- amorphous germanium-arsenic-antimony-tellurium (11 at.% Ge, 6 at.% As, 12 at.% Sb and 71 at.% Te): r²SCAN with HSE06's shift (remark: a learned potential made the glass) n at 1550 nm 4.959
- amorphous germanium-antimony-sulfur (31 at.% Ge, 11 at.% Sb and 58 at.% S): r²SCAN with HSE06's shift (remark: a learned potential made the glass) n at 1550 nm 2.602
- amorphous silicon-arsenic-tellurium (5 at.% Si, 14 at.% As and 81 at.% Te): r²SCAN with HSE06's shift (remark: a learned potential made the glass) n at 1550 nm 4.514
- amorphous Sb42Ge18S23Te17: r²SCAN with HSE06's shift (remark: a learned potential made the glass) n at 1550 nm 4.629